- orthorhombic Na₂LiCaCuMo₃O₁₂ [Ibca]: r2SCAN meta-GGA formation energy -2.22 eV per atom